PBEsol ΔSCF on r²SCAN+rVV10 geometries predicts that a surface Ru atom (bonded to 9 Ru, and to 2 C and Cr of the adsorbate; 0.1 Å above the adsorbate-free surface's top heavy atom; one of 2 alike) beside reacted Cr(CO)6 (split into C4CrO4 (on Ru) and 2 × CO (on Ru)) on bare (0001)-oriented ruthenium surface (coverage 0.99 per nm²) (remark: its lab check passed, but had no case like this; other products may be lower) has a core-level Ru 3d5/2 binding energy (from the Fermi level, calibrated to one measured line) of 279.74 eV and a core-level Ru 3d5/2 binding-energy shift (relative to the substrate's own line) of -0.25 eV.